Ca-substituted Pbca Hf$_{0.5}$Zr$_{0.5}$O$_{2}$ (antipolar orthorhombic), Ca/(all cations) = 3.12%, compensating O vacancy site fraction = 1.56%, Zr$_{16}$Hf$_{15}$CaO$_{63}$ SQS supercell, one configuration, matched to the polar phase's (111) plane at -3% biaxial strain, own lowest-energy orientation
functional: HSE06 on r2SCAN+rVV10 geometries
remark: not checked against measurements
computed bandgap energy (counting any defect levels): 5.5 eV

perovskite SrSnO3, (111) film at -2% biaxial strain, space group P21/c
functional: HSE06 on r2SCAN+rVV10 geometries
remark: not checked against measurements
computed bandgap energy: 3.9 eV

monoclinic (P21/c) ZrO2 with Ga on 6.25% of the cation sites and Ta on 6.25% of the cation sites, stress-free, one quasi-random Zr28Ga2Ta2O64 cell
functional: HSE06
remark: not checked against measurements
computed bandgap energy (counting any defect levels): 5.2 eV

Hf$_{0.5}$Zr$_{0.5}$O$_{2}$:Ge (Pca2₁, Ge on 6.25% of cation sites), (111) film, in-plane biaxial strain -2%, a single quasi-random Hf$_{15}$Zr$_{15}$Ge$_{2}$O$_{64}$ configuration
functional: PBEsol
remark: not checked against measurements
computed bandgap energy (counting any defect levels): 3.7 eV

polar orthorhombic (Pca21) HfO$_{2}$ with Lu on 3.12% of the cation sites and Ta on 3.12% of the cation sites, unstressed, disorder represented by a single Hf$_{30}$LuTaO$_{64}$ quasirandom cell
functional: HSE06
remark: not checked against measurements
computed bandgap energy (counting any defect levels): 5.4 eV

wurtzite BeO doped with 50% Zn on the cation sites, unstressed, disorder represented by a single Be$_{24}$Zn$_{24}$O$_{48}$ quasirandom cell
functional: HSE06
remark: this method missed its lab check
computed bandgap energy (counting any defect levels): 4.4 eV

lanthanum-doped tetragonal HfO$_{2}$ (space group P42/nmc) with La on 6.25% of its cation sites and compensating vacancies on 1.56% of its O sites, unstressed, disorder represented by a single Hf$_{30}$La$_{2}$O$_{63}$ quasirandom cell
functional: HSE06
remark: not checked against measurements; the tetragonal cell is distorted, and is tetragonal only on average
computed bandgap energy (counting any defect levels): 5.9 eV

polar orthorhombic (Pca21) Hf0.5Zr0.5O2 with Y on 12.5% of the cation sites and compensating vacancies on 3.12% of the O sites, stress-free, one quasi-random Hf14Zr14Y4O62 cell
functional: r2SCAN+rVV10
remark: not checked against measurements
computed bandgap energy (counting any defect levels): 4.2 eV

(011)-oriented head-to-tail 90° domain wall in the Pca21 phase of HfO$_{2}$, a twin that exchanges b and c, by the operation (-a,c,b)
functional: r2SCAN+rVV10
remark: not checked against measurements
computed bandgap energy (of a single domain, on the supercell's k-mesh): 5.0 eV
computed bandgap energy (with the walls, on the supercell's k-mesh): 4.5 eV
VBM shift relative to a single domain: 0.10 eV
conduction band offset relative to a single domain: -0.35 eV
size of the potential step across the wall: 0.35 eV

ilmenite-type LaYbO3, stress-free, space group R-3
functional: HSE06 on r2SCAN+rVV10 geometries
remark: not checked against measurements; the ilmenite-type cell's phonons weren't tested; 4f levels left out
computed bandgap energy: 5.5 eV

monoclinic (P21/c) ZrO2 with Si on 12.5% of the cation sites, with the dopants filling adjacent cation planes in turn, normal to the polar phase's a axis, stress-free, Zr28Si4O64 cell
functional: LDA
remark: not checked against measurements
computed bandgap energy (counting any defect levels): 3.4 eV

rutile TiO2 with 4 interstitial H and 1 Ti vacancy in 16 formula units, minimum-energy configuration among those examined, no residual stress, sp. gr. C2/m
functional: DD-PBE0 on r2SCAN+rVV10 geometries
remark: not checked against measurements
computed bandgap energy: 3.3 eV